DFT results

AsPTe3 (No. 12) was studied in LDA, where its formation energy equals 0.06 eV/atom. Within LDA, GeSc2Te4 (No. 82) (remark: doubtful: it includes the strain energy of another functional's geometry) is found to have a formation energy of -0.54 eV/atom. Within SCAN+rVV10, VMoTaO6 (No. 102) (remark: not the ground state; doubtful: it includes the strain energy of another functional's geometry) is found to have a formation energy of -2.59 eV/atom. Within PET-OMat-S (machine-learned potential), Pb7S5Se2 (No. 166) is found to have a formation energy of -0.55 eV/atom. In4S2SeTe3 (Imm2) was studied in r²SCAN, where its formation energy equals -0.32 eV/atom. NbGeC2 (No. 156) was studied in WC (remark: doubtful: it includes the strain energy of another functional's geometry), where its formation energy equals 0.30 eV/atom. Within PBEsol, Li8SnGeO8 (No. 38) is found to have a formation energy of -1.99 eV/atom. Within HSE06, MgAl2GeO6 (R3) is found to have a formation energy of -2.70 eV/atom. RbBrF2 (No. 166) was studied in SevenNet-l3i5 (machine-learned potential) (remark: doubtful: it relaxed to a cell whose proportions differ from the given one's by over 8%), where its formation energy equals -1.78 eV/atom. Within r²SCAN, CaYCu2Ga4 (Amm2) is found to have a formation energy of -0.49 eV/atom. Within PET-OMAD-S (machine-learned potential), In2GaAl5N8 (No. 8) is found to have a formation energy of -0.96 eV/atom. Within rVV10, C6H14CuN4O12 (No. 2) is found to have a formation energy of -0.86 eV/atom. Within HSE06, Pb2HfZrO6 (No. 225) (remark: doubtful: it includes the strain energy of another functional's geometry) is found to have a formation energy of -2.50 eV/atom. Within LDA, SnReS2Se2 (No. 164) (remark: doubtful: it includes the strain energy of another functional's geometry) is found to have a formation energy of -0.21 eV/atom. TiPtRu2 (No. 11) was studied in PET-OMat-S (machine-learned potential), where its formation energy equals -0.46 eV/atom. Within HSE06, Zr4CoRh5Sn4 (Pm) (remark: doubtful: it includes the strain energy of another functional's geometry) is found to have a formation energy of -0.95 eV/atom. NiLi8 (No. 139) was studied in BEEF-vdW, where its formation energy equals 0.02 eV/atom. Within SOGGA, TaPt5 (No. 12) is found to have a formation energy of -0.54 eV/atom. Within LAK, NbPt5Pd2 (No. 139) (remark: doubtful: it includes the strain energy of another functional's geometry) is found to have a formation energy of -0.38 eV/atom. Within r²SCAN, SrHfSb (No. 139) is found to have a formation energy of -0.69 eV/atom. Within RPA@r²SCAN, TaMoSi2C4 (P3m1) is found to have a formation energy of 0.21 eV/atom. Within MACE-MPA-0 (machine-learned potential), BiAsO4 (I41/amd) is found to have a formation energy of -1.48 eV/atom. When BiAsO4 (phase not stated) is measured, the formation enthalpy is -795.21 kJ/mol (298.15 K). Pt3Pd2Cu (P-3m1) was studied in LDA, where its formation energy equals -0.07 eV/atom. HfWN (No. 129) was studied in PBEsol, where its formation energy equals -1.20 eV/atom. MgLi5 (P-62m) was studied in HSE06 (remark: doubtful: it includes the strain energy of another functional's geometry), where its formation energy equals -0.03 eV/atom. Y4Zn3Ga (No. 166) was studied in PET-OMat-S (machine-learned potential), where its formation energy equals -0.44 eV/atom. Within LDA, Ga2As2Se3Te3 (No. 10) is found to have a formation energy of -0.17 eV/atom. Within PET-OMat-S (machine-learned potential), cubic Laves phase PuPt2 is found to have a formation energy of -0.90 eV/atom. In the lab, it shows a formation enthalpy of -190 kJ/mol (298 K, Knudsen effusion mass spectrometry). Ti2I5Br (No. 8) was studied in r²SCAN (remark: doubtful: it includes the strain energy of another functional's geometry), where its formation energy equals -1.21 eV/atom. Within MACE-MPA-0 (machine-learned potential), Cr2SnC (R3m) is found to have a formation energy of 0.05 eV/atom. Within r²SCAN, ReFe2Al (No. 216) is found to have a formation energy of 0.00 eV/atom. Pt2NiPdGe2 (No. 115) was studied in PBEsol, where its formation energy equals -0.40 eV/atom.